DFT (PBEsol) run on KLa5Ti5O18 (R3) finished: ρ_calc = 6.03 g/cm3
r2SCAN meta-GGA run on Sc6HfTa2C6N3 (P-31m) finished: ρ_calc = 7.22 g/cm3, energy relative to competing phases = 31 meV atom⁻¹, cohesive energy (E_coh) = 7.16 eV atom⁻¹, N(EF) = 0.16 per eV per atom
r2SCAN meta-GGA run on Sn3Ge (Pmn21) finished: ρ_calc = 5.56 g/cm3, energy relative to competing phases = 28 meV atom⁻¹, N(EF) = 0.02 per eV per atom
r2SCAN+U run on NaMo2O4 (P-1) finished: ρ_calc = 4.87 g/cm3, energy relative to competing phases = 89 meV atom⁻¹
r2SCAN+rVV10 run on InIrS3 (R-3) finished: ρ_calc = 7.00 g/cm3, energy relative to competing phases = 46 meV atom⁻¹, cohesive energy (E_coh) = 4.47 eV atom⁻¹
r2SCAN meta-GGA run on LaZrN2 (Fd-3m) finished: ρ_calc = 7.29 g/cm3, energy relative to competing phases = 26 meV atom⁻¹, cohesive energy (E_coh) = 6.53 eV atom⁻¹, N(EF) = 0.21 per eV per atom
r2SCAN meta-GGA run on La2SiO (P4/nmm) finished: ρ_calc = 5.45 g/cm3, energy relative to competing phases = 76 meV atom⁻¹, cohesive energy (E_coh) = 5.75 eV atom⁻¹, N(EF) = 0.26 per eV per atom
r2SCAN+rVV10 run on PrNdTe2 (P-3m1) finished: ρ_calc = 6.87 g/cm3, energy relative to competing phases = 32 meV atom⁻¹, N(EF) = 0.61 per eV per atom
r2SCAN meta-GGA run on Ni3Cu5Zn5Ga2 (P4mm) finished: ρ_calc = 8.53 g/cm3, cohesive energy (E_coh) = 3.26 eV atom⁻¹, N(EF) = 0.386 per eV per atom
r2SCAN meta-GGA run on Li7I6Br (R3) finished: ρ_calc = 3.33 g/cm3, energy relative to competing phases = 4 meV atom⁻¹, cohesive energy (E_coh) = 2.86 eV atom⁻¹
vdW-DF3-opt2 run on zinc pertechnetate (P-3) finished: ρ_calc = 3.76 g/cm3, energy relative to competing phases = -82 meV atom⁻¹
r2SCAN+U run on GeW2O6 (Pbcn) finished: ρ_calc = 9.23 g/cm3, energy relative to competing phases = 43 meV atom⁻¹
r2SCAN meta-GGA run on LaAuAl3 (I4mm) finished: ρ_calc = 6.64 g/cm3, energy relative to competing phases = -49 meV atom⁻¹, cohesive energy (E_coh) = 4.35 eV atom⁻¹, N(EF) = 0.24 per eV per atom
r2SCAN meta-GGA run on InSn (I41md) finished: ρ_calc = 7.05 g/cm3, energy relative to competing phases = 105 meV atom⁻¹, cohesive energy (E_coh) = 2.72 eV atom⁻¹, N(EF) = 0.42 per eV per atom
r2SCAN meta-GGA run on C15 ZrMo2 (Fd-3m) finished: ρ_calc = 8.58 g/cm3, energy relative to competing phases = -106 meV atom⁻¹, cohesive energy (E_coh) = 5.78 eV atom⁻¹, N(EF) = 0.50 per eV per atom; vs measured: density 8605 kg/m³ (C15 Laves, polycrystal, theoretical density from lattice constant, XRD)
r2SCAN meta-GGA run on CuSi2P3 (Cc) finished: ρ_calc = 3.30 g/cm3, energy relative to competing phases = -100 meV atom⁻¹, cohesive energy (E_coh) = 4.17 eV atom⁻¹